Simulation summary

MACE-MPA-0 (machine-learned potential) gives rhombohedral intermetallic CoCu (R-3m, #166) an energy of formation of 0.13 eV per atom.
PBE+D3(BJ) gives trigonal ZnCdSSe (P3m1, #156) an energy of formation of -0.67 eV per atom.
optB88-vdW predicts that orthorhombic tungsten molybdenum sulfide WMo3S8 (Imm2, #44) has an energy of formation of -1.07 eV per atom.
GGA-PBE predicts that YTaFe4 (P-6m2) (spins ferromagnetic) has an energy of formation of -0.06 eV per atom.
PET-OMAD-S (machine-learned potential) gives AlZr2C MAX phase an energy of formation of -0.72 eV per atom.
GGA-PBE predicts that InGaPAs (Pmm2) has an energy of formation of -0.28 eV per atom.
PBE+D3(BJ) predicts that orthorhombic silver gold selenide AgAuSe (Fddd, #70) has an energy of formation of 0.07 eV per atom.
LAK predicts that rhombohedral aluminum indium oxide AlIn3O6 (R3, #146) (remark: doubtful: it includes the strain energy of another functional's geometry) has an energy of formation of -2.26 eV per atom.
WC predicts that tetragonal lead hafnium zirconium oxide Pb2HfZrO6 (P4/mmm, #123) (remark: doubtful: it includes the strain energy of another functional's geometry) has an energy of formation of -2.50 eV per atom.
DFT-LDA predicts that hexagonal sodium gallium sulfide NaGaS2 (P-6m2, #187) has an energy of formation of -0.36 eV per atom.
PET-OMat-S (machine-learned potential) predicts that trigonal ReTi3S5Se3 (P3m1, #156) (remark: doubtful: it includes the strain energy of another functional's geometry) has an energy of formation of -0.84 eV per atom.
GGA-PBEsol predicts that orthorhombic InMgB2C2 (Pmm2, #25) has an energy of formation of 0.32 eV per atom.
GGA-PBEsol gives tetragonal cesium lithium indium chloride Cs2LiInCl6 (P4/mmm, #123) an energy of formation of -1.67 eV per atom.
MACE-MPA-0+D3(BJ) (machine-learned potential) gives NaYO2 (R-3m) an energy of formation of -3.02 eV per atom.
r2SCAN meta-GGA predicts that W3MoO12 (Amm2) has an energy of formation of -2.25 eV per atom.
PET-OMat-S (machine-learned potential) predicts that Hf2Zr2TiN5 (R-3m) has an energy of formation of -1.80 eV per atom.
In the lab, FeSe (P4/nmm) shows a formation enthalpy of -69 kJ/mol (298 K). r²SCAN+rVV10 predicts that FeSe (P4/nmm) (remark: not the ground state; doubtful) has an energy of formation of -0.04 eV per atom.
GGA-PBEsol predicts that monoclinic cadmium silver gallium oxide Cd4AgGaO6 (P2/m, #10) has an energy of formation of -1.03 eV per atom.
GGA-PBE predicts that trigonal Be3HgS3Se (P3m1, #156) has an energy of formation of -0.64 eV per atom.
PET-OMat-S (machine-learned potential) predicts that Fe3In (Pm-3m) has an energy of formation of 0.17 eV per atom.
DFT-LDA gives orthorhombic titanium niobium silicide TiNbSi4 (F222, #22) (remark: doubtful: it includes the strain energy of another functional's geometry) an energy of formation of -0.64 eV per atom.
revTPSS gives rock-salt protactinium nitride an energy of formation of -1.73 eV per atom.
SevenNet-l3i5+D3(BJ) (machine-learned potential) predicts that Li8HfO6 (R-3) has an energy of formation of -2.36 eV per atom.
PBE+U predicts that triclinic cesium manganese molybdenum oxide CsMnMo2O8 (P-1, #2) has an energy of formation of -2.14 eV per atom.